DFT results

1. Ta2W2VC5 in I4/mmm, (110) face, 6.5 Å thick film: DFT-r2SCAN average distance from each atom to its closest neighbor 2.083 angstrom, height difference between the highest and lowest nuclei in the film 4.598 angstrom, smallest interatomic separation 1.944 angstrom